Within r2SCAN+rVV10, PtSSe (#11) is found to have an elastic constant (C46) of -15.1 GPa.
Within r2SCAN+rVV10, PdTe4V (#8) is found to have an elastic constant (C11) of 45.3 GPa, an elastic constant (C12) of 31.6 GPa, an elastic constant (C13) of 21.1 GPa, an elastic constant (C22) of 97.3 GPa, an elastic constant (C23) of 24.2 GPa and an elastic constant (C33) of 77.0 GPa.
Within r2SCAN, BiCa2Na3O6 (#70) is found to have an elastic constant (C44) of 57.6 GPa, an elastic constant (C55) of 49.0 GPa and an elastic constant (C66) of 60.0 GPa.
Within r2SCAN, AsGa2Hf6 (#189) is found to have an elastic constant (C11) of 233 GPa, an elastic constant (C12) of 69.7 GPa, an elastic constant (C13) of 103 GPa, an elastic constant (C33) of 191 GPa and an elastic constant (C44) of 95.4 GPa.
Within r2SCAN, MgNbNi2Sn2 (#160) is found to have an elastic constant (C11) of 182 GPa, an elastic constant (C12) of 82.8 GPa, an elastic constant (C13) of 81.2 GPa, an elastic constant (C33) of 175 GPa, an elastic constant (C44) of 66.2 GPa and an elastic constant (C14) of 1.8 GPa.
Ca6Ni5O15 (P21) was studied in r2SCAN+U, where its elastic constant (C46) equals 4.4 GPa.
Within r2SCAN, BaPdAlSi2 (I-4m2) is found to have an elastic constant (C11) of 144 GPa, an elastic constant (C12) of 55.6 GPa, an elastic constant (C13) of 54.8 GPa, an elastic constant (C33) of 120 GPa, an elastic constant (C44) of 58.6 GPa and an elastic constant (C66) of 43.3 GPa.
AuGaTe3 (P-1) was studied in r2SCAN+rVV10, where its elastic constant (C45) equals 0.5 GPa, its elastic constant (C46) equals -1.7 GPa and its elastic constant (C56) equals 8.3 GPa.
Within r2SCAN+rVV10, In2MnSe6Zr2 (#12) is found to have an elastic constant (C46) of 7.7 GPa.
Within r2SCAN, LaPt2Si (Cmcm) is found to have an elastic constant (C11) of 175 GPa, an elastic constant (C12) of 110 GPa, an elastic constant (C13) of 94.0 GPa, an elastic constant (C22) of 186 GPa, an elastic constant (C23) of 131 GPa and an elastic constant (C33) of 182 GPa.
Mg4Ru2GeSi (P-6m2) was studied in r2SCAN, where its elastic constant (C11) equals 207 GPa, its elastic constant (C12) equals 109 GPa, its elastic constant (C13) equals 55.7 GPa, its elastic constant (C33) equals 107 GPa and its elastic constant (C44) equals 58.4 GPa.
Al2Fe7Y3 (#166) was studied in r2SCAN, where its elastic constant (C11) equals 180 GPa, its elastic constant (C12) equals 54.2 GPa, its elastic constant (C13) equals 45.3 GPa, its elastic constant (C33) equals 197 GPa, its elastic constant (C44) equals 59.5 GPa and its elastic constant (C14) equals 4.4 GPa.
Within r2SCAN, NbO6SrV (#143) is found to have an elastic constant (C15) of 20.8 GPa.
GeS2Se2Sr2 (#11) was studied in r2SCAN+rVV10, where its elastic constant (C11) equals 71.1 GPa, its elastic constant (C12) equals 22.5 GPa, its elastic constant (C13) equals 26.6 GPa, its elastic constant (C22) equals 71.0 GPa, its elastic constant (C23) equals 19.0 GPa and its elastic constant (C33) equals 72.3 GPa.
olivine-type CaMnO4Si was studied in r2SCAN+U, where its elastic constant (C44) equals 53.8 GPa, its elastic constant (C55) equals 57.6 GPa and its elastic constant (C66) equals 46.4 GPa.
Within r2SCAN, AgAl3Mn2 (#123) is found to have an elastic constant (C11) of 205 GPa, an elastic constant (C12) of 37.2 GPa, an elastic constant (C13) of 79.8 GPa, an elastic constant (C33) of 128 GPa, an elastic constant (C44) of 78.2 GPa and an elastic constant (C66) of 72.5 GPa.
Within r2SCAN+rVV10, C24H16N2 (#8) is found to have an elastic constant (C46) of -2.4 GPa.
Within r2SCAN, Ti2Ni3Pt4 (C2/m) is found to have an elastic constant (C11) of 344 GPa, an elastic constant (C12) of 196 GPa, an elastic constant (C13) of 155 GPa, an elastic constant (C22) of 314 GPa, an elastic constant (C23) of 185 GPa and an elastic constant (C33) of 345 GPa.
BaGeO3 (#2) was studied in r2SCAN, where its elastic constant (C24) equals 11.2 GPa, its elastic constant (C25) equals -0.5 GPa, its elastic constant (C26) equals 2.3 GPa, its elastic constant (C34) equals 0.1 GPa, its elastic constant (C35) equals 0.7 GPa and its elastic constant (C36) equals -1.5 GPa.
Ti4WRh3 (P4/mmm) was studied in r2SCAN, where its elastic constant (C11) equals 243 GPa, its elastic constant (C12) equals 220 GPa, its elastic constant (C13) equals 141 GPa, its elastic constant (C33) equals 329 GPa, its elastic constant (C44) equals 61.4 GPa and its elastic constant (C66) equals 70.5 GPa.
Within r2SCAN+rVV10, C4H6N2O6 (#2) is found to have an elastic constant (C24) of -15.1 GPa, an elastic constant (C25) of 0.1 GPa, an elastic constant (C26) of -3.5 GPa, an elastic constant (C34) of -5.8 GPa, an elastic constant (C35) of -1.6 GPa and an elastic constant (C36) of -2.8 GPa.
Within r2SCAN, Sc12C5O (C2/m) is found to have an elastic constant (C11) of 215 GPa, an elastic constant (C12) of 58.3 GPa, an elastic constant (C13) of 22.5 GPa, an elastic constant (C22) of 216 GPa, an elastic constant (C23) of 22.6 GPa and an elastic constant (C33) of 163 GPa.
Within r2SCAN+rVV10, Cu2CdSnTe3S (Cm) is found to have an elastic constant (C11) of 89.5 GPa, an elastic constant (C12) of 30.0 GPa, an elastic constant (C13) of 48.3 GPa, an elastic constant (C22) of 92.1 GPa, an elastic constant (C23) of 47.1 GPa and an elastic constant (C33) of 74.5 GPa.
Within r2SCAN+U, CrGdO3 (#62) is found to have an elastic constant (C11) of 308 GPa, an elastic constant (C12) of 126 GPa, an elastic constant (C13) of 167 GPa, an elastic constant (C22) of 358 GPa, an elastic constant (C23) of 126 GPa and an elastic constant (C33) of 320 GPa.